Computed values

beta-gallia, Ag_Ga center, Ga site type: 6 × O at mean 2.00 Å, spin polarization 2 μB at q = 0 and 1 μB at q = -1 by r²SCAN (remark: from an extrapolated curve; such barriers missed their lab check, and real ones can be far lower) => classical thermal barrier for electron capture from the 1D configuration-coordinate model, starting charge state 0 0.04 eV
o-hafnium dioxide (Pca2₁, No. 29), Ti_Hf center, N↑ − N↓ equivalent to 2 μB at q = +2 and 1 μB at q = +1 by r²SCAN (remark: the same atoms are lower as another defect; one charge would lose its carrier to a band; from an extrapolated curve; such barriers missed their lab check, and real ones can be far lower) => ΔE_b for hole capture, q = +1 (classical, from potential energy curves along the configuration coordinate) 0.34 eV, Marcus barrier for hole capture in charge state +1 0.35 eV
beta-trisilicon tetranitride (P6₃/m, No. 176), Agᵢ center, N↑ − N↓ equivalent to 0 μB at q = -1 and 1 μB at q = -2 by r²SCAN (remark: one charge is never the lowest (negative U); one vibration describes it poorly; such barriers missed their lab check, and real ones can be far lower) => classical thermal barrier for electron capture from the 1D configuration-coordinate model, starting charge state -1 0.65 eV
wurtzite GaN (P63mc), As on N's site next to interstitial H, net spin 1 μB at charge 0 and 0 μB at charge -1, in a metastable form at charge 0 by HISS (remark: one charge is never the lowest (negative U); such barriers missed their lab check, and real ones can be far lower) => classical thermal barrier for electron capture from the 1D configuration-coordinate model, starting charge state 0 0.15 eV, Marcus electron-capture barrier, q = 0 0.38 eV
α-quartz silicon dioxide, Te_O center, N↑ − N↓ equivalent to 1 μB at q = +1 and 0 μB at q = 0 by HSE (remark: such barriers missed their lab check, and real ones can be far lower) => ΔE_b for hole capture, q = 0 (classical, from potential energy curves along the configuration coordinate) 1.11 eV, Marcus barrier for hole capture in charge state 0 0.99 eV
diamond cubic elemental silicon (Fd3̄m, No. 227), Sb_Si–Nᵢ complex, N↑ − N↓ equivalent to 1 μB at q = +1 and 0 μB at q = 0 by DD-r²SCAN (remark: such barriers missed their lab check, and real ones can be far lower) => ΔE_b for hole capture, q = 0 (classical, from potential energy curves along the configuration coordinate) 0.00 eV, Marcus barrier for hole capture in charge state 0 0.00 eV
4H-carborundum, Siᵢ center, N↑ − N↓ equivalent to 1 μB at q = +1 and 0 μB at q = 0 by HISS (remark: a lower state was found; one charge is never the lowest (negative U); such barriers missed their lab check, and real ones can be far lower) => classical thermal barrier for electron capture from the 1D configuration-coordinate model, starting charge state +1 0.88 eV, Marcus electron-capture barrier, q = +1 0.61 eV, Marcus barrier for hole capture in charge state 0 1.58 eV
zinc-blende indium(III) phosphide, Ir_In center, N↑ − N↓ equivalent to 2 μB at q = 0 and 3 μB at q = -1 by HISS (remark: the spin is unsure; from an extrapolated curve; such barriers missed their lab check, and real ones can be far lower) => ΔE_b for hole capture, q = -1 (classical, from potential energy curves along the configuration coordinate) 1.05 eV
zinc-blende SiGe, Mn_Si center, ordered-alloy cell, N↑ − N↓ equivalent to 4 μB with defect charge -1 and 5 μB with defect charge -2 by r²SCAN (remark: from an extrapolated curve; such barriers missed their lab check, and real ones can be far lower) => ΔE_b for hole capture, q = -2 (classical, from potential energy curves along the configuration coordinate) 2.16 eV
InGaZnO4 (P2/m), vacancy of Ga next to interstitial H, with its cations ordered, net spin 1 μB at charge -1 and 0 μB at charge -2 by HSE (remark: one charge is never the lowest (negative U); the carrier changes its orbital on the way; from an extrapolated curve; such barriers missed their lab check, and real ones can be far lower) => ΔE_b for hole capture, q = -2 (classical, from potential energy curves along the configuration coordinate) 0.09 eV
monoclinic hafnium zirconate (Pc, No. 7), Va_Zr center, N↑ − N↓ equivalent to 0 μB at q = 0 and 1 μB at q = -1 by DD-r²SCAN (remark: the same atoms are lower as another defect; a lower electronic state was found; one vibration describes it poorly; the carrier changes its orbital on the way; from an extrapolated curve; such barriers missed their lab check, and real ones can be far lower) => classical thermal barrier for electron capture from the 1D configuration-coordinate model, starting charge state 0 0.00 eV
diamond-cubic Ge (Fd-3m), Au on Ge's site, net spin 0 μB at charge -1 and 1 μB at charge -2 by r²SCAN (remark: the spin is unsure; one charge would lose its carrier to a band; from an extrapolated curve; such barriers missed their lab check, and real ones can be far lower) => ΔE_b for hole capture, q = -2 (classical, from potential energy curves along the configuration coordinate) 0.73 eV
monoclinic zirconium oxide, Ca_Zr center, N↑ − N↓ equivalent to 0 μB at q = 0 and 1 μB at q = -1 by HSE (remark: one charge is never the lowest (negative U); the carrier changes its orbital on the way; one vibration describes it poorly; the host also self-traps holes; such barriers missed their lab check, and real ones can be far lower) => ΔE_b for hole capture, q = -1 (classical, from potential energy curves along the configuration coordinate) 0.77 eV
cubic carbon (Fd3̄m, No. 227), Fe_C center, N↑ − N↓ equivalent to 1 μB at q = +1 and 0 μB at q = 0 by DD-r²SCAN (remark: such barriers missed their lab check, and real ones can be far lower) => ΔE_b for hole capture, q = 0 (classical, from potential energy curves along the configuration coordinate) 0.92 eV, Marcus barrier for hole capture in charge state 0 0.72 eV
wurtzite aluminium nitride (P6₃mc, No. 186), Cd_Al center, N↑ − N↓ equivalent to 2 μB at q = +1 and 1 μB at q = 0 by HSE (remark: such barriers missed their lab check, and real ones can be far lower) => ΔE_b for hole capture, q = 0 (classical, from potential energy curves along the configuration coordinate) 0.01 eV, Marcus barrier for hole capture in charge state 0 0.01 eV
alpha-aluminium oxide (R3̄c, No. 167), Ru_Al center, N↑ − N↓ equivalent to 3 μB at q = +2 and 2 μB at q = +1 by HSE (remark: such barriers missed their lab check, and real ones can be far lower) => ΔE_b for hole capture, q = +1 (classical, from potential energy curves along the configuration coordinate) 0.05 eV, Marcus barrier for hole capture in charge state +1 0.04 eV
bixbyite indium sesquioxide (Ia3̄, No. 206), Bi_In center, In site type: 6 × O at mean 2.19 Å, spin polarization 1 μB at q = +1 and 0 μB at q = 0 by HISS (remark: the host also self-traps holes; such barriers missed their lab check, and real ones can be far lower) => ΔE_b for hole capture, q = 0 (classical, from potential energy curves along the configuration coordinate) 0.52 eV, Marcus barrier for hole capture in charge state 0 0.41 eV
zincite (zinc(II) oxide), Ag_Zn center, N↑ − N↓ equivalent to 1 μB at q = 0 and 0 μB at q = -1 by HISS (remark: from an extrapolated curve; such barriers missed their lab check, and real ones can be far lower) => ΔE_b for hole capture, q = -1 (classical, from potential energy curves along the configuration coordinate) 0.14 eV